DFT (LDA) predicts that a dialuminum trisulfide(0001) slab (R-3c) (5.4 Å film) (remark: doubtful: it includes the strain energy of another functional's geometry) has a γ_surf of 0.6 J m⁻². r2SCAN+D4 predicts that a wurtzite zinc monoselenide(11-20) slab (6.1 Å film) (remark: doubtful: it includes the strain energy of another functional's geometry) has a γ_surf of 0.5 J m⁻². Measurements on ZnSe (F-43m) find a surface energy of 0.6 J/m² ((110) face, fracture energy, fracture experiments). DFT-PBE gives a Pt2CuAl6(100) slab (I4/mmm) (6.2 Å film) a γ_surf of 1.3 J m⁻². DFT-PBEsol predicts that the (110) surface of HfSnS4 (Imma) (10.4 Å film) (remark: doubtful: it includes the strain energy of another functional's geometry) has a γ_surf of 0.4 J m⁻². MACE-MPA-0 (machine-learned potential) gives the (100) surface of MnVO4 (Pmn21) (5.7 Å film) a γ_surf of 0.5 J m⁻². DFT-PBE predicts that a lithium nickel dioxide(001) slab (I41/amd) (4.2 Å film) has a γ_surf of 1.1 J m⁻². DFT-PBEsol gives a hexagonal close-packed germanium(0001) slab (7.5 Å film) a γ_surf of 0.6 J m⁻². Measurements on Ge (Fd-3m) find a surface energy of 1.06 J/m² ({111} implied). PET-OMAD-S (machine-learned potential) gives the (11-20) surface of HgZnSe2 (P3m1) (8.3 Å film) a γ_surf of 0.2 J m⁻².